| Formula | Symmetry | Functional | Remark | Highest optical phonon frequency at Γ [cm^-1] | experiment |
|---|---|---|---|---|---|
| V3Sb2S6 | P6_3/mcm | r²SCAN | without LO-TO splitting | 456 | - |
| GaAl(BO3)2 | R-3 | r²SCAN | without LO-TO splitting | 1260 | - |
| MnTaO4 | C2/m | r²SCAN+U | without LO-TO splitting | 895 | - |
| BaSO3 | Pm | r²SCAN | without LO-TO splitting | 961 | - |
| TaFeRuAl | F-43m | r²SCAN | without LO-TO splitting | 325 | - |
| brucite (Mg(OH)2) | - | r²SCAN+rVV10 | without LO-TO splitting | 3823 | highest zone-centre phonon 3698 cm⁻¹ (brucite, A2u O-H stretch, IR-active) |
| NiAlF5 | Immm | r²SCAN+U | without LO-TO splitting | 795 | - |
| K2HfF6 | C2/c | r²SCAN | without LO-TO splitting | 549 | - |